Computed values

HSEsol+SOC gives orthorhombic PdAuNiIn (Pmmm, orthorhombic) a theoretical bandgap of 0.00 eV.